Calculated properties

Calculations on NpPtGa in P213 with DFT-r2SCAN (remark: the magnetic order is undecided) yield a net magnetic moment of 0.00 μB/atom.
Calculations on K2OsNbO6 in P4/mmm with DFT-r2SCAN yield a net magnetic moment of 0.00 μB/atom.